At the r2SCAN meta-GGA level, Hf4Ir3RhCo4Ga4 (P-43m, no. 215) shows a net magnetic moment μ of 0.25 μB/atom.
At the r2SCAN+SOC level, a neutral B-on-Zn antisite in Sc2Rh5ZnB2 (P4/mbm) (40-atom cell) shows a DOS within ~0.4 eV of EF of 0.335 states/eV per atom.
According to GGA-PBEsol, Al substituting for In in InGa3As2Sb2 (C2) (1 in 4) has a theoretical HOMO-LUMO gap of 0.056 eV.
At the GGA-PBEsol level, a neutral boron interstitial in Pt8Ag (I4/mmm, no. 139) (periodic cell with 27 atoms) shows a DOS within ~0.4 eV of EF of 1.020 states/eV per atom.